{"compound": "intermetallic BaNi3", "space_group": "#166", "system": "uniaxially strained by +2% along [0001], zero transverse strain", "method": "GGA-PBEsol", "remark": "without LO-TO splitting", "highest zone-center phonon frequency [cm⁻¹]": 272}
{"compound": "intermetallic ScCuIn", "space_group": "#216", "method": "HSE12s", "remark": "without LO-TO splitting", "highest zone-center phonon frequency [cm⁻¹]": 212}